DFT results

With HSE06 + Boltzmann transport with a constant relaxation time, we obtain for Li2Pd [P6/mmm] (r2SCAN structure) (remark: the same calculation in r2SCAN missed its lab check on Hall coefficients for a constant mean free path; the lattice has imaginary phonons at 295 K in one or more functionals; so anisotropic that a polycrystal's value can lie far from the mean) an ordinary R_H at 295 K (H ∥ a, low-field limit, negative if electron-like) of -1.05 ×10⁻¹⁰ m³/C, a 295 K low-field ordinary Hall coefficient (B along c, electrons negative, holes positive) of -0.665 ×10⁻¹⁰ m³/C and an ordinary R_H at 295 K (low-field limit, directional average, negative if electron-like) of -0.921 ×10⁻¹⁰ m³/C.
With LAK + Boltzmann transport with a constant mean free path, we obtain for SnTa3S6 [P63/mcm] (r2SCAN structure) (remark: the same calculation in r2SCAN missed its lab check; so anisotropic that a polycrystal's value can lie far from the mean) an ordinary R_H at 295 K (H ∥ a, low-field limit, negative if electron-like) of 10.5 ×10⁻¹⁰ m³/C, a 295 K low-field ordinary Hall coefficient (B along c, electrons negative, holes positive) of 15.9 ×10⁻¹⁰ m³/C and an ordinary R_H at 295 K (low-field limit, directional average, negative if electron-like) of 12.3 ×10⁻¹⁰ m³/C.
Calculations on 1T'-TaTe2 [C2/m] (crystal structure from r²SCAN, cell edges b, c, a in order of increasing length) with r2SCAN + Boltzmann transport with a constant relaxation time (remark: this method missed its lab check on Hall coefficients for a constant mean free path; without dispersion, so weakly bound layers or chains may lie too far apart; so anisotropic that a polycrystal's value can lie far from the mean) yield an ordinary R_H at 295 K (low-field limit, directional average, negative if electron-like) of -2.70 ×10⁻¹⁰ m³/C.
Calculations on A15 Mo3Si (geometry optimized at the r²SCAN level) with PBEsol + Boltzmann transport with a constant mean free path (remark: the same calculation in r2SCAN missed its lab check; the mean Hall coefficient's sign depends on the scattering that is assumed) yield an ordinary low-field Hall coefficient R_H at 295 K (negative for electrons) of -0.487 ×10⁻¹⁰ m³/C.
With RPBE + Boltzmann transport with electron-phonon scattering, we obtain for Li2CuSn intermetallic [F-43m] (remark: the same calculation in r2SCAN missed its lab check on Hall coefficients for a constant mean free path) an ordinary low-field Hall coefficient R_H at 295 K (negative for electrons) of 2.24 ×10⁻¹⁰ m³/C and a phonon-limited Hall mobility μ_H at 295 K of 26 cm²/(V s).
Calculations on Pt3In7 intermetallic [Im-3m] (geometry optimized at the r²SCAN level) with LAK + Boltzmann transport with a constant relaxation time (remark: the same calculation in r2SCAN missed its lab check on Hall coefficients for a constant mean free path; the mean Hall coefficient's sign depends on the scattering that is assumed) yield an ordinary low-field Hall coefficient R_H at 295 K (negative for electrons) of -0.848 ×10⁻¹⁰ m³/C.
With r2SCAN with spin–orbit coupling + Boltzmann transport with a constant relaxation time, we obtain for B19 MoIr [Pmma] (r2SCAN-optimized geometry with lattice parameters b < a < c) (remark: the same calculation in r2SCAN missed its lab check on Hall coefficients for a constant mean free path) an ordinary R_H at 295 K (H ∥ a, low-field limit, negative if electron-like) of 2.07 ×10⁻¹⁰ m³/C, a normal Hall coefficient at 295 K (low field along b, negative for n-type conduction) of 2.66 ×10⁻¹⁰ m³/C, a 295 K low-field ordinary Hall coefficient (B along c, electrons negative, holes positive) of 1.03 ×10⁻¹⁰ m³/C and an ordinary R_H at 295 K (low-field limit, directional average, negative if electron-like) of 1.92 ×10⁻¹⁰ m³/C.
With r2SCAN with spin–orbit coupling + Boltzmann transport with a constant mean free path, we obtain for NbS3-HP [P2_1/m] (r2SCAN-optimized geometry with lattice parameters b < a < c) (remark: the same calculation in r2SCAN missed its lab check; without dispersion, so weakly bound layers or chains may lie too far apart; a component's sign depends on the scattering that is assumed; so anisotropic that a polycrystal's value can lie far from the mean; numerically unsure, as it hardly conducts in one direction) an ordinary R_H at 295 K (low-field limit, directional average, negative if electron-like) of -24.8 ×10⁻¹⁰ m³/C.
With PBEsol + Boltzmann transport with a constant mean free path, we obtain for lithium lanthanum germanide (Li4La3Ge4) [Immm] (r2SCAN-relaxed structure, a < b < c) (remark: the same calculation in r2SCAN missed its lab check; so anisotropic that a polycrystal's value can lie far from the mean) an ordinary R_H at 295 K (H ∥ a, low-field limit, negative if electron-like) of -5.43 ×10⁻¹⁰ m³/C, a normal Hall coefficient at 295 K (low field along b, negative for n-type conduction) of 12.5 ×10⁻¹⁰ m³/C, a 295 K low-field ordinary Hall coefficient (B along c, electrons negative, holes positive) of 16.7 ×10⁻¹⁰ m³/C and an ordinary R_H at 295 K (low-field limit, directional average, negative if electron-like) of 7.90 ×10⁻¹⁰ m³/C.
With r2SCAN + Boltzmann transport with a constant mean free path, we obtain for zirconium ruthenium antimonide (Zr5RuSb3) [P6_3/mcm] (geometry optimized at the r²SCAN level) (remark: this method missed its lab check; the mean Hall coefficient's sign depends on the scattering that is assumed; the bands' parts of the mean Hall coefficient nearly cancel, so unequal scattering could change even its sign) an ordinary R_H at 295 K (H ∥ a, low-field limit, negative if electron-like) of 3.02 ×10⁻¹⁰ m³/C, a 295 K low-field ordinary Hall coefficient (B along c, electrons negative, holes positive) of -3.99 ×10⁻¹⁰ m³/C and an ordinary R_H at 295 K (low-field limit, directional average, negative if electron-like) of 0.681 ×10⁻¹⁰ m³/C.
Calculations on β-TiCu4 (r2SCAN-optimized geometry with lattice parameters b < a < c) with HSE06 + Boltzmann transport with a constant relaxation time (remark: the same calculation in r2SCAN missed its lab check on Hall coefficients for a constant mean free path; a component's sign depends on the scattering that is assumed) yield an ordinary R_H at 295 K (H ∥ a, low-field limit, negative if electron-like) of -4.93 ×10⁻¹⁰ m³/C, a normal Hall coefficient at 295 K (low field along b, negative for n-type conduction) of -0.517 ×10⁻¹⁰ m³/C, a 295 K low-field ordinary Hall coefficient (B along c, electrons negative, holes positive) of -2.67 ×10⁻¹⁰ m³/C and an ordinary R_H at 295 K (low-field limit, directional average, negative if electron-like) of -2.71 ×10⁻¹⁰ m³/C.
Calculations on scandium germanide (Sc5Ge3) [P6_3/mcm] (geometry optimized at the r²SCAN level) with PBEsol + Boltzmann transport with a constant mean free path (remark: the same calculation in r2SCAN missed its lab check) yield an ordinary R_H at 295 K (H ∥ a, low-field limit, negative if electron-like) of -5.69 ×10⁻¹⁰ m³/C, a 295 K low-field ordinary Hall coefficient (B along c, electrons negative, holes positive) of -10.9 ×10⁻¹⁰ m³/C and an ordinary R_H at 295 K (low-field limit, directional average, negative if electron-like) of -7.43 ×10⁻¹⁰ m³/C.
With PBEsol + Boltzmann transport with a constant mean free path, we obtain for Lu3Ir intermetallic [Pnma] (relaxed using the r2SCAN functional, c the shortest axis and b the longest) (remark: the same calculation in r2SCAN missed its lab check; the mean Hall coefficient's sign depends on the scattering that is assumed) an ordinary R_H at 295 K (H ∥ a, low-field limit, negative if electron-like) of -4.64 ×10⁻¹⁰ m³/C, a normal Hall coefficient at 295 K (low field along b, negative for n-type conduction) of 1.21 ×10⁻¹⁰ m³/C, a 295 K low-field ordinary Hall coefficient (B along c, electrons negative, holes positive) of -2.08 ×10⁻¹⁰ m³/C and an ordinary R_H at 295 K (low-field limit, directional average, negative if electron-like) of -1.84 ×10⁻¹⁰ m³/C.
With r2SCAN with spin–orbit coupling + Boltzmann transport with a constant relaxation time, we obtain for ZrCu2Cd [Fm-3m] (r2SCAN structure) (remark: the same calculation in r2SCAN missed its lab check on Hall coefficients for a constant mean free path) an ordinary low-field Hall coefficient R_H at 295 K (negative for electrons) of 1.01 ×10⁻¹⁰ m³/C.
With r2SCAN + Boltzmann transport with a constant mean free path, we obtain for LaCuSn intermetallic [P6_3/mmc] (geometry optimized at the r²SCAN level) (remark: this method missed its lab check; the mean Hall coefficient's sign depends on the scattering that is assumed; the bands' parts of the mean Hall coefficient nearly cancel, so unequal scattering could change even its sign; so anisotropic that a polycrystal's value can lie far from the mean) an ordinary R_H at 295 K (H ∥ a, low-field limit, negative if electron-like) of -9.75 ×10⁻¹⁰ m³/C, a 295 K low-field ordinary Hall coefficient (B along c, electrons negative, holes positive) of -2.13 ×10⁻¹⁰ m³/C and an ordinary R_H at 295 K (low-field limit, directional average, negative if electron-like) of -7.21 ×10⁻¹⁰ m³/C.
With PBEsol + Boltzmann transport with a constant relaxation time, we obtain for LaPtIn intermetallic [P-62m] (geometry optimized at the r²SCAN level) (remark: the same calculation in r2SCAN missed its lab check on Hall coefficients for a constant mean free path) an ordinary R_H at 295 K (H ∥ a, low-field limit, negative if electron-like) of 1.60 ×10⁻¹⁰ m³/C, a 295 K low-field ordinary Hall coefficient (B along c, electrons negative, holes positive) of 10.0 ×10⁻¹⁰ m³/C and an ordinary R_H at 295 K (low-field limit, directional average, negative if electron-like) of 4.41 ×10⁻¹⁰ m³/C.
With HSE06 + Boltzmann transport with a constant mean free path, we obtain for calcium copper phosphide (Ca2Cu6P5) [I4/mmm] (geometry optimized at the r²SCAN level) (remark: the same calculation in r2SCAN missed its lab check) an ordinary R_H at 295 K (H ∥ a, low-field limit, negative if electron-like) of 17.2 ×10⁻¹⁰ m³/C, a 295 K low-field ordinary Hall coefficient (B along c, electrons negative, holes positive) of 7.95 ×10⁻¹⁰ m³/C and an ordinary R_H at 295 K (low-field limit, directional average, negative if electron-like) of 14.1 ×10⁻¹⁰ m³/C.
With r2SCAN + Boltzmann transport with a constant mean free path, we obtain for strontium gold germanide (SrAu2Ge2) [I4/mmm] (geometry optimized at the r²SCAN level) (remark: this method missed its lab check; the bands' parts of the mean Hall coefficient nearly cancel, so unequal scattering could change even its sign) an ordinary R_H at 295 K (H ∥ a, low-field limit, negative if electron-like) of 1.46 ×10⁻¹⁰ m³/C, a 295 K low-field ordinary Hall coefficient (B along c, electrons negative, holes positive) of -2.43 ×10⁻¹⁰ m³/C and an ordinary R_H at 295 K (low-field limit, directional average, negative if electron-like) of 0.162 ×10⁻¹⁰ m³/C.
Calculations on CaCuIn2 intermetallic [Cmcm] (after r2SCAN structural relaxation, unit cell with a < c < b) with PBEsol + Boltzmann transport with a constant mean free path (remark: the same calculation in r2SCAN missed its lab check) yield an ordinary R_H at 295 K (H ∥ a, low-field limit, negative if electron-like) of -3.02 ×10⁻¹⁰ m³/C, a normal Hall coefficient at 295 K (low field along b, negative for n-type conduction) of 3.43 ×10⁻¹⁰ m³/C, a 295 K low-field ordinary Hall coefficient (B along c, electrons negative, holes positive) of 2.53 ×10⁻¹⁰ m³/C and an ordinary R_H at 295 K (low-field limit, directional average, negative if electron-like) of 0.982 ×10⁻¹⁰ m³/C.
With r2SCAN + Boltzmann transport with a constant relaxation time, we obtain for SrHg [Pm-3m] (r2SCAN structure) (remark: this method missed its lab check on Hall coefficients for a constant mean free path) an ordinary low-field Hall coefficient R_H at 295 K (negative for electrons) of 0.057 ×10⁻¹⁰ m³/C.
Calculations on CsCl-type LuHg [Pm-3m] (geometry optimized at the r²SCAN level) with r2SCAN with spin–orbit coupling + Boltzmann transport with a constant mean free path (remark: the same calculation in r2SCAN missed its lab check) yield an ordinary low-field Hall coefficient R_H at 295 K (negative for electrons) of 0.671 ×10⁻¹⁰ m³/C.
With r2SCAN with spin–orbit coupling + Boltzmann transport with a constant relaxation time, we obtain for LiPt intermetallic [P-6m2] (geometry optimized at the r²SCAN level) (remark: the same calculation in r2SCAN missed its lab check on Hall coefficients for a constant mean free path; the mean Hall coefficient's sign depends on the scattering that is assumed; so anisotropic that a polycrystal's value can lie far from the mean) an ordinary R_H at 295 K (H ∥ a, low-field limit, negative if electron-like) of -0.777 ×10⁻¹⁰ m³/C, a 295 K low-field ordinary Hall coefficient (B along c, electrons negative, holes positive) of 1.64 ×10⁻¹⁰ m³/C and an ordinary R_H at 295 K (low-field limit, directional average, negative if electron-like) of 0.030 ×10⁻¹⁰ m³/C.
Calculations on strontium rhodium germanide (SrRh2Ge2) [I4/mmm] (geometry optimized at the r²SCAN level) with PBEsol + Boltzmann transport with a constant relaxation time (remark: the same calculation in r2SCAN missed its lab check on Hall coefficients for a constant mean free path; the mean Hall coefficient's sign depends on the scattering that is assumed) yield an ordinary R_H at 295 K (H ∥ a, low-field limit, negative if electron-like) of 4.72 ×10⁻¹⁰ m³/C, a 295 K low-field ordinary Hall coefficient (B along c, electrons negative, holes positive) of -4.45 ×10⁻¹⁰ m³/C and an ordinary R_H at 295 K (low-field limit, directional average, negative if electron-like) of 1.66 ×10⁻¹⁰ m³/C.
With PBEsol + Boltzmann transport with a constant relaxation time, we obtain for Zr2Ni2Sn intermetallic [P4/mbm] (geometry optimized at the r²SCAN level) (remark: the same calculation in r2SCAN missed its lab check on Hall coefficients for a constant mean free path; the mean Hall coefficient's sign depends on the scattering that is assumed; so anisotropic that a polycrystal's value can lie far from the mean) an ordinary R_H at 295 K (H ∥ a, low-field limit, negative if electron-like) of 1.05 ×10⁻¹⁰ m³/C, a 295 K low-field ordinary Hall coefficient (B along c, electrons negative, holes positive) of -3.85 ×10⁻¹⁰ m³/C and an ordinary R_H at 295 K (low-field limit, directional average, negative if electron-like) of -0.586 ×10⁻¹⁰ m³/C.
Calculations on Nb5Ge3 [I4/mcm] (r2SCAN structure) with PBEsol + Boltzmann transport with a constant mean free path (remark: the same calculation in r2SCAN missed its lab check) yield an ordinary R_H at 295 K (H ∥ a, low-field limit, negative if electron-like) of -4.67 ×10⁻¹⁰ m³/C, a 295 K low-field ordinary Hall coefficient (B along c, electrons negative, holes positive) of -4.80 ×10⁻¹⁰ m³/C and an ordinary R_H at 295 K (low-field limit, directional average, negative if electron-like) of -4.71 ×10⁻¹⁰ m³/C.
With r2SCAN with spin–orbit coupling + Boltzmann transport with a constant mean free path, we obtain for monoclinic CoSb2 (r2SCAN-optimized geometry with lattice parameters b < a < c) (remark: the same calculation in r2SCAN missed its lab check; its Fermi surface is small, so slight doping could change this greatly; a component's sign depends on the scattering that is assumed) an ordinary R_H at 295 K (low-field limit, directional average, negative if electron-like) of 64.7 ×10⁻¹⁰ m³/C.
With r2SCAN with spin–orbit coupling + Boltzmann transport with a constant mean free path, we obtain for La3Pt4Zn4 intermetallic [Immm] (r2SCAN-relaxed structure, a < b < c) (remark: the same calculation in r2SCAN missed its lab check; the mean Hall coefficient's sign depends on the scattering that is assumed; so anisotropic that a polycrystal's value can lie far from the mean) an ordinary R_H at 295 K (H ∥ a, low-field limit, negative if electron-like) of 2.63 ×10⁻¹⁰ m³/C, a normal Hall coefficient at 295 K (low field along b, negative for n-type conduction) of -0.445 ×10⁻¹⁰ m³/C, a 295 K low-field ordinary Hall coefficient (B along c, electrons negative, holes positive) of -3.25 ×10⁻¹⁰ m³/C and an ordinary R_H at 295 K (low-field limit, directional average, negative if electron-like) of -0.353 ×10⁻¹⁰ m³/C.
Calculations on yttrium nickel germanide (YNiGe2) [Cmcm] (after r2SCAN structural relaxation, unit cell with a < c < b) with r2SCAN with spin–orbit coupling + Boltzmann transport with a constant relaxation time (remark: the same calculation in r2SCAN missed its lab check on Hall coefficients for a constant mean free path; a component's sign depends on the scattering that is assumed) yield an ordinary R_H at 295 K (H ∥ a, low-field limit, negative if electron-like) of 4.94 ×10⁻¹⁰ m³/C, a normal Hall coefficient at 295 K (low field along b, negative for n-type conduction) of 0.357 ×10⁻¹⁰ m³/C, a 295 K low-field ordinary Hall coefficient (B along c, electrons negative, holes positive) of 1.13 ×10⁻¹⁰ m³/C and an ordinary R_H at 295 K (low-field limit, directional average, negative if electron-like) of 2.14 ×10⁻¹⁰ m³/C.
Calculations on D1a WNi4 (geometry optimized at the r²SCAN level) with r2SCAN with spin–orbit coupling + Boltzmann transport with a constant relaxation time (remark: the same calculation in r2SCAN missed its lab check on Hall coefficients for a constant mean free path) yield an ordinary R_H at 295 K (H ∥ a, low-field limit, negative if electron-like) of 4.33 ×10⁻¹⁰ m³/C, a 295 K low-field ordinary Hall coefficient (B along c, electrons negative, holes positive) of 2.40 ×10⁻¹⁰ m³/C and an ordinary R_H at 295 K (low-field limit, directional average, negative if electron-like) of 3.69 ×10⁻¹⁰ m³/C.
With HSE06 + Boltzmann transport with a constant relaxation time, we obtain for Zr5CuSn3 [P63/mcm] (r2SCAN structure) (remark: the same calculation in r2SCAN missed its lab check on Hall coefficients for a constant mean free path; a component's sign depends on the scattering that is assumed; may not be converged; so anisotropic that a polycrystal's value can lie far from the mean) an ordinary R_H at 295 K (H ∥ a, low-field limit, negative if electron-like) of -1.26 ×10⁻¹⁰ m³/C, a 295 K low-field ordinary Hall coefficient (B along c, electrons negative, holes positive) of 7.49 ×10⁻¹⁰ m³/C and an ordinary R_H at 295 K (low-field limit, directional average, negative if electron-like) of 1.66 ×10⁻¹⁰ m³/C.
With r2SCAN + Boltzmann transport with a constant mean free path, we obtain for fluorite-type PtSn2 [Fm-3m] (r2SCAN structure) (remark: this method missed its lab check; the mean Hall coefficient's sign depends on the scattering that is assumed; the bands' parts of the mean Hall coefficient nearly cancel, so unequal scattering could change even its sign) an ordinary low-field Hall coefficient R_H at 295 K (negative for electrons) of -1.16 ×10⁻¹⁰ m³/C.
Calculations on parkerite-type Pd3Bi2Se2 (r2SCAN-relaxed structure, c < b < a) with PBEsol + Boltzmann transport with a constant mean free path (remark: the same calculation in r2SCAN missed its lab check; the mean Hall coefficient's sign depends on the scattering that is assumed) yield an ordinary R_H at 295 K (low-field limit, directional average, negative if electron-like) of -1.53 ×10⁻¹⁰ m³/C.